Q: What does r²SCAN+rVV10 give for orthorhombic TeSe [#59]?
A: The ΔE_f is 0.11 eV per atom.

Task: estimate the r²SCAN+rVV10 result for orthorhombic Cs2CaZnBi2 [#72].
Answer: ΔE_f -0.63 eV per atom

Q: What does r²SCAN+rVV10 give for tetragonal PbAu2Cl8 [#97]?
A: The ΔE_f is -0.75 eV per atom.

Task: estimate the r2SCAN result for tetragonal V2CuSn [#123].
Answer: ΔE_f -0.10 eV per atom

Task: estimate the r²SCAN+U result for Y4Mo4O11 [Pbam].
Answer: ΔE_f -2.84 eV per atom

Q: What does r2SCAN give for CrPt6Sb [P4/mmm]?
A: The ΔE_f is -0.24 eV per atom.

Task: estimate the r2SCAN result for rhombohedral Ca2Pd3P [#166].
Answer: ΔE_f -0.81 eV per atom

Task: estimate the r²SCAN+U+rVV10 result for monoclinic TlTiSnCl6 [#15].
Answer: ΔE_f -1.46 eV per atom